We ran HSE06 on the (100) surface of HfTiS4 (space group P21) (5.8 Å film) and found that its ionization potential is 5.86 eV. When a (010)-oriented surface of ordered Mg₀.₅Hg₀.₅S (space group No. 33) (film thickness 12.2 Å) is calculated with TM, the ionization potential is 6.10 eV. When a nanosheet of Hf₂TiSe₆ (space group No. 162) (4-layer-thick film) is calculated with optB86b-vdW, the ionization potential is 5.47 eV. When a (100)-oriented surface of Ga₂BN₃ (space group No. 44) (film thickness 8.8 Å) is calculated with r2SCAN, the ionization potential is 5.56 eV. When the (010) surface of Ge2Si2C (space group Cm) (3.6 Å film) is calculated with vdW-DF3-opt1, the ionization potential is 4.98 eV. When a (10-10) film of Be3N2 (about 7 Å thick, with Zn for the outermost Be) is calculated with PBEsol, the ionization potential is 4.41 eV. We ran HSEsol on a (112̄0)-oriented surface of CdTiTeO₆ (space group No. 149) (film thickness 10.3 Å) and found that its ionization potential is 8.61 eV. We ran PBEsol on a (11-20) film of CdInPSe (about 8 Å thick (on the ordered crystal's own axes)) and found that its ionization potential is 5.50 eV. We ran r2SCAN on a (112̄0)-oriented surface of MgSn₂As₂ (space group No. 166) (film thickness 4.0 Å) and found that its ionization potential is 4.58 eV. When a (101̄0)-oriented surface of NaRhS₂ (space group No. 164) (film thickness 9.3 Å) is calculated with WC, the ionization potential is 4.70 eV. We ran LDA on the (001) surface of scheelite-type CsTcO4 (space group I41/a) (13.9 Å film) and found that its ionization potential is 7.60 eV. We ran r2SCAN on a film with its surfaces parallel to the (110) planes of CdSiSb₂ (film thickness ~9 Å, plane indexed on the ordered lattice) and found that its ionization potential is 4.83 eV. We ran LDA on the (010) surface of SrScCuTe3 (space group P21/m) (10.5 Å film) and found that its ionization potential is 4.81 eV. We ran PBEsol on a (010)-oriented surface of GaNbO₄ (space group No. 30) (film thickness 9.3 Å) and found that its ionization potential is 8.70 eV. When a film with its surfaces parallel to the (010) planes of CaPb₂Te₃ (t ≈ 10 Å, outermost Ca atoms replaced with Zn) is calculated with r2SCAN, the ionization potential is 4.71 eV. When a sheet of Po3Bi2 (space group R-3m) (2 layers) is calculated with r2SCAN+D3(BJ), the ionization potential is 4.82 eV. We ran r2SCAN+D3(BJ)-ATM on a (010)-oriented surface of ordered Zr₀.₇₅Ti₀.₂₅O₂ (space group No. 65) (film thickness 10.2 Å) and found that its ionization potential is 7.05 eV. When a (110)-oriented surface of chalcopyrite ZnSiSb₂ (film thickness 10.7 Å) is calculated with r2SCAN, the ionization potential is 4.87 eV. We ran LDA on a (010)-oriented surface of Bi₂AsS₂ (space group No. 12) (film thickness 4.0 Å) and found that its ionization potential is 5.08 eV. When a nanosheet of ordered SnS₀.₂₅Se₁.₇₅ is calculated with r2SCAN (remark: doubtful), the ionization potential is 6.34 eV. We ran PBEsol on the (010) surface of Hg3S2Se (space group Cmc21) (3.6 Å film) and found that its ionization potential is 5.34 eV. We ran r2SCAN on a (001)-oriented surface of SrOsO₃ (space group No. 12) (film thickness 4.1 Å) and found that its ionization potential is 4.03 eV. We ran PBEsol on a (110)-oriented surface of M-type GdTaO₄ (film thickness 14.4 Å) and found that its ionization potential is 5.26 eV. We ran PBEsol on the (010) surface of Sc2BiSbO8 (space group Cmmm) (3.5 Å film) and found that its ionization potential is 6.60 eV.